Calculated properties

Compound  Space group  System  Functional  Result
rammelsbergite (nickel diarsenide)  Pnnm  (010) surface, thickness t = 5.8 Å  GGA-PBEsol  mean nearest-neighbour distance 2.303 angstrom; z_max − z_min of the slab's atomic positions 4.221 angstrom; smallest interatomic separation 2.299 angstrom
CrB-type calcium monosilicide  -  (001) surface, thickness t = 7.7 Å  GGA-PBEsol  mean nearest-neighbour distance 2.728 angstrom; z_max − z_min of the slab's atomic positions 6.207 angstrom; smallest interatomic separation 2.363 angstrom
L10 PdPt  -  (101) surface, thickness t = 6.8 Å  GGA-PBE  mean nearest-neighbour distance 2.742 angstrom; z_max − z_min of the slab's atomic positions 4.704 angstrom; smallest interatomic separation 2.702 angstrom
In₅P₃Bi₂  I4̄m2  (100) surface, thickness t = 4.4 Å  GGA-PBEsol  mean nearest-neighbour distance 2.570 angstrom; z_max − z_min of the slab's atomic positions 4.392 angstrom; smallest interatomic separation 2.478 angstrom
cadmium metal  I4/mmm  (001) surface, thickness t = 7.2 Å  r²SCAN  mean nearest-neighbour distance 2.975 angstrom; z_max − z_min of the slab's atomic positions 5.861 angstrom; smallest interatomic separation 2.931 angstrom
SrMg  Pm-3m  (110) surface, 17.8 Å film  GGA-PBE  mean nearest-neighbour distance 3.543 angstrom; z_max − z_min of the slab's atomic positions 14.94 angstrom; smallest interatomic separation 3.474 angstrom
bct Sn  I4/mmm  (100) surface, 6.0 Å film  GGA-PBEsol  mean nearest-neighbour distance 3.113 angstrom; z_max − z_min of the slab's atomic positions 3.445 angstrom; smallest interatomic separation 3.113 angstrom
ZrSnSe₂S₂  P2/m  2D form, thickness 1 layer  PBE+D3(BJ)  mean nearest-neighbour distance 2.584 angstrom; distance between the outermost atomic planes 3.140 angstrom; lattice parameter a 3.674 angstrom; b lattice parameter 6.590 angstrom